Computed values

[the bands' velocities (r²SCAN, with PBEsol's spin-orbit correction)] GaHf₃N₂ (#194): unscreened plasma frequency (r2SCAN, spin-orbit corrected where applicable) = 3.01 eV
[the bands' velocities (r²SCAN, with PBEsol's spin-orbit correction)] Sc₅SbSe₅ (#8), spin-orbit: if heavy: unscreened plasma frequency (r2SCAN, spin-orbit corrected where applicable) = 3.49 eV
[the bands' velocities (r²SCAN, with PBEsol's spin-orbit correction)] Zr3TlO (Cmcm): unscreened plasma frequency (r2SCAN, spin-orbit corrected where applicable) = 2.96 eV
[the bands' velocities (r²SCAN, with PBEsol's spin-orbit correction)] hR24-WB₃: unscreened plasma frequency (r2SCAN, spin-orbit corrected where applicable) = 2.86 eV
[the bands' velocities (r²SCAN, with PBEsol's spin-orbit correction)] HfZr₂N (#36): unscreened plasma frequency (r2SCAN, spin-orbit corrected where applicable) = 2.46 eV
[the bands' velocities (r²SCAN, with PBEsol's spin-orbit correction)] BaPtIn₃ (#107): unscreened plasma frequency (r2SCAN, spin-orbit corrected where applicable) = 4.65 eV
[the bands' velocities (r²SCAN, with PBEsol's spin-orbit correction)] Hf2Ge (I4/mcm): unscreened plasma frequency (r2SCAN, spin-orbit corrected where applicable) = 3.74 eV
[the bands' velocities (r²SCAN, with PBEsol's spin-orbit correction)] ScHf3N4 (Cmmm), spin-orbit: if heavy: unscreened plasma frequency (r2SCAN, spin-orbit corrected where applicable) = 7.41 eV
[the bands' velocities (r²SCAN, with PBEsol's spin-orbit correction)] Y₂Rh₂Sn (#15): unscreened plasma frequency (r2SCAN, spin-orbit corrected where applicable) = 2.86 eV
[the bands' velocities (r²SCAN, with PBEsol's spin-orbit correction)] HfTi₂P (#63): unscreened plasma frequency (r2SCAN, spin-orbit corrected where applicable) = 2.76 eV
[the bands' velocities (r²SCAN, with PBEsol's spin-orbit correction)] PbZr₂O₂ (#139): unscreened plasma frequency (r2SCAN, spin-orbit corrected where applicable) = 3.85 eV
[the bands' velocities (r²SCAN, with PBEsol's spin-orbit correction)] Ta₂MoB₂ (#127): unscreened plasma frequency (r2SCAN, spin-orbit corrected where applicable) = 3.06 eV
[the bands' velocities (r²SCAN, with PBEsol's spin-orbit correction)] Hf₄AlP (#124), spin-orbit: if heavy: unscreened plasma frequency (r2SCAN, spin-orbit corrected where applicable) = 3.18 eV
[the bands' velocities (r²SCAN, with PBEsol's spin-orbit correction)] LiAuBi (#216): unscreened plasma frequency (r2SCAN, spin-orbit corrected where applicable) = 4.97 eV
[the bands' velocities (r²SCAN, with PBEsol's spin-orbit correction)] Ba₃Cu₄Sb₄ (#12): unscreened plasma frequency (r2SCAN, spin-orbit corrected where applicable) = 1.61 eV
[the bands' velocities (r²SCAN, with PBEsol's spin-orbit correction)] HfIr2Zn (Fm-3m): unscreened plasma frequency (r2SCAN, spin-orbit corrected where applicable) = 2.33 eV